{"compound": "PbLaSbTe4", "space_group": "P2/m", "method": "r2SCAN meta-GGA", "atomic volume [A^3/atom]": 36.6}
{"compound": "KH2F3", "space_group": "No. 71", "expt.": "KH2F3 (phase not stated): density = 2.06 g/cm³", "method": "r2SCAN meta-GGA", "mass per unit volume [g/cm3]": 1.82, "energy above the convex hull of competing phases [meV/atom]": 35, "cohesive energy Ec [eV atom⁻¹]": 3.53}
{"compound": "Ni11P4", "space_group": "No. 1", "method": "r2SCAN meta-GGA", "mass per unit volume [g/cm3]": 7.54, "cohesive energy Ec [eV atom⁻¹]": 4.62, "density of states at the Fermi level [per eV per atom]": 0.467}
{"compound": "W4Rb2O13", "space_group": "No. 57", "method": "a symmetry test for piezoelectricity", "unsigned longitudinal piezoelectric modulus d in the c direction [pC/N]": 0.0, "maximum electromechanical coupling coefficient k_t² [%]": 0.0, "maximum longitudinal piezoelectric strain coefficient [pC/N]": 0.0, "piezoelectric coefficient e33 along the direction of its maximum [C m⁻²]": 0.00, "largest transverse piezoelectric stress coefficient e31,f of a film clamped in plane [C m⁻²]": 0.00, "highest longitudinal piezoelectric g constant [mV m/N]": 0}